Calculated properties

[r²SCAN on r²SCAN+rVV10 geometries] amorphous Al2O3 with 7.2 F atoms/nm², surface Al atom (bonded to 4 O and F, and to N of the adsorbate; 1.7 Å below the adsorbate-free surface's top heavy atom) beside intact adsorbed aniline, at a coverage of 0.90/nm² (remark: one small patch, and a learned potential made the glass; the surface is metastable, as it has a lower form; a bond of the surface opens): Bader charge of Al (ground state) = 2.51 e, Bader charge of Al (with the core hole, counting its charge) = 2.94 e
[r²SCAN on r²SCAN+rVV10 geometries] pristine NiAl(110), surface Al atom (bonded to 6 Ni and 2 Al, and to C of the adsorbate; 0.2 Å above the adsorbate-free surface's top heavy atom) beside intact adsorbed CF3, at a coverage of 1.08/nm² (remark: at best metastable, as a reacted form is lower): Bader charge of Al (ground state) = 1.79 e, Bader charge of Al (with the core hole, counting its charge) = 0.42 e
[r²SCAN on r²SCAN+rVV10 geometries] pristine AlN(10-10), surface Al atom (bonded to 3 N, and to O of the adsorbate; 0.1 Å above the adsorbate-free surface's top heavy atom) beside reacted H2O (split into OH (on Al) and H (on N)), at a coverage of 1.08/nm² (remark: other products may be lower): Bader charge of Al (ground state) = 2.43 e, Bader charge of Al (with the core hole, counting its charge) = 2.78 e
[r²SCAN on r²SCAN+rVV10 geometries] pristine RuAl(110), surface Al atom (bonded to 8 Ru and 6 Al; 2.1 Å below the surface's top heavy atom; one of 8 alike): Bader charge of Al (ground state) = 2.07 e, Bader charge of Al (with the core hole, counting its charge) = 0.59 e